CaP2S6 [#15]
functional: r²SCAN
average second-order on-site IFC of Ca atoms: 64 N/m
average second-order on-site IFC of P atoms: 354 N/m
average second-order on-site IFC of S atoms: 151 N/m

BaSb2O6 [P-31m]
functional: r²SCAN
average second-order on-site IFC of Ba atoms: 83 N/m
average second-order on-site IFC of Sb atoms: 597 N/m
average second-order on-site IFC of O atoms: 229 N/m

CrVO4-type iron orthovanadate
functional: r2SCAN+U
average second-order on-site IFC of Fe atoms: 208 N/m
average second-order on-site IFC of V atoms: 761 N/m
average second-order on-site IFC of O atoms: 241 N/m

SrWN3 [#1]
functional: r²SCAN
average second-order on-site IFC of Sr atoms: 106 N/m
average second-order on-site IFC of W atoms: 702 N/m
average second-order on-site IFC of N atoms: 281 N/m

wurtzite copper monoiodide
functional: r2SCAN+rVV10
average second-order on-site IFC of Cu atoms: 52 N/m
average second-order on-site IFC of I atoms: 97 N/m

SnNb3S6 [#193]
functional: r²SCAN
average second-order on-site IFC of Sn atoms: 41 N/m
average second-order on-site IFC of Nb atoms: 292 N/m
average second-order on-site IFC of S atoms: 168 N/m

Sr2Ga2S5 [#61]
functional: r²SCAN
average second-order on-site IFC of Sr atoms: 68 N/m
average second-order on-site IFC of Ga atoms: 186 N/m
average second-order on-site IFC of S atoms: 124 N/m

brannerite-type zinc metavanadate
functional: r²SCAN
average second-order on-site IFC of Zn atoms: 119 N/m
average second-order on-site IFC of V atoms: 632 N/m
average second-order on-site IFC of O atoms: 251 N/m

Ag2AlTe3 [Cc]
functional: r2SCAN+rVV10
average second-order on-site IFC of Ag atoms: 65 N/m
average second-order on-site IFC of Al atoms: 123 N/m
average second-order on-site IFC of Te atoms: 110 N/m

RbDyZnTe3 [Cmcm]
functional: r2SCAN+rVV10
average second-order on-site IFC of Rb atoms: 25 N/m
average second-order on-site IFC of Dy atoms: 98 N/m
average second-order on-site IFC of Zn atoms: 74 N/m
average second-order on-site IFC of Te atoms: 87 N/m

Sr6Te3SeS2 [#12]
functional: r2SCAN+rVV10
average second-order on-site IFC of Sr atoms: 72 N/m
average second-order on-site IFC of Te atoms: 78 N/m
average second-order on-site IFC of Se atoms: 71 N/m
average second-order on-site IFC of S atoms: 64 N/m

CuZrNS [#166]
functional: r²SCAN
average second-order on-site IFC of Cu atoms: 61 N/m
average second-order on-site IFC of Zr atoms: 260 N/m
average second-order on-site IFC of N atoms: 236 N/m
average second-order on-site IFC of S atoms: 125 N/m

NaEr(SO4)2 [#11]
functional: r²SCAN
average second-order on-site IFC of Na atoms: 45 N/m
average second-order on-site IFC of Er atoms: 240 N/m
average second-order on-site IFC of S atoms: 1267 N/m
average second-order on-site IFC of O atoms: 374 N/m

Cs2IrOCl5 [#63]
functional: r2SCAN+rVV10
average second-order on-site IFC of Cs atoms: 31 N/m
average second-order on-site IFC of Ir atoms: 487 N/m
average second-order on-site IFC of O atoms: 226 N/m
average second-order on-site IFC of Cl atoms: 87 N/m

Bi4Te3Se3 [R3m]
functional: r2SCAN+rVV10
average second-order on-site IFC of Bi atoms: 81 N/m
average second-order on-site IFC of Te atoms: 80 N/m
average second-order on-site IFC of Se atoms: 63 N/m

yttrium(III) fluoride (YF3) [#165]
functional: r²SCAN
average second-order on-site IFC of Y atoms: 219 N/m
average second-order on-site IFC of F atoms: 117 N/m